First-principles data

Within HSE, the vacancy in diamond-cubic germanium (space group Fd-3m) (global-minimum configuration found for each charge state) (remark: the spin is unsure; a charge isn't stable at this strain) is found to have a charge transition level ε(-1/-2) relative to the VBM at -2% biaxial strain in the (001) plane, most favorable defect orientation of 0.137 eV.
A vacancy on the phosphorus sublattice neighboring a silicon-for-gallium substitution in cubic gallium monophosphide (global-minimum configuration found for each charge state) was studied in HSE (remark: the pair may not be bound; it may have changed its form; not checked against measurements), where its charge transition level ε(+2/0) relative to the VBM at -2% biaxial strain in the (001) plane, most favorable defect orientation equals 0.521 eV.